According to a learned potential, amorphous Mg0.55Si0.37Ta0.08O1.318N0.115 has a mass density of 3.375 g cm⁻³, a number density of 81.200 atoms/nm³ and a mean cation co-ordination number of 4.599.

According to r²SCAN+rVV10, amorphous Ge23Sb23Ga13Se41 (remark: a learned potential made the glass; this method failed its lab check; its conductivities tend to be low) has a κ_AF(600 K) of 0.181 W/m-K.

At the r²SCAN+rVV10 level, amorphous 83SiO2–17BaO (mol%) (remark: a learned potential made the glass) shows an average Z*(Ba) of 2.56 e, an average Z*(O) of -1.68 e and an average Z*(Si) of 3.19 e.

At the r²SCAN with HSE06's shift level, amorphous Al0.56B0.44O1.286N0.143 (remark: a learned potential made the glass) shows a theoretical Tauc gap energy E_T of 6.208 eV and a refractive index at 633 nm of 1.632.